Simulation summary

DFT-r2SCAN predicts that Hf2InZn [P4/mmm, no. 123] has a ΔH_f of -0.20 eV/atom.
DFT-r2SCAN predicts that ZrNbPd [P4/nmm] has a ΔH_f of -0.42 eV/atom.
r2SCAN+U+rVV10 predicts that Br6FePbTl2 [P-1, no. 2] has a ΔH_f of -0.91 eV/atom.
DFT-r2SCAN predicts that Ho6O12Os [R-3, no. 148] has a ΔH_f of -3.39 eV/atom.
DFT-r2SCAN predicts that F4KSr [I4_1/amd, no. 141] has a ΔH_f of -3.05 eV/atom.
r2SCAN+rVV10 gives As6Pa2Rb3U [C2/m, no. 12] a ΔH_f of -0.92 eV/atom.
DFT-r2SCAN gives La2NiPdSi4 [Amm2, no. 38] a ΔH_f of -0.86 eV/atom.
DFT-r2SCAN gives Ag5Pt4 [Cm, no. 8] a ΔH_f of -0.02 eV/atom.